yttrium scandium aluminum nitride YScAlN3 (space group C2/c, No. 15) | PBEsol (remark: doubtful: the cell and its end members may not have kept one structure) | energy of mixing from Sc2AlN3 and Y2AlN3 in the Immm structure: 32.77 meV/atom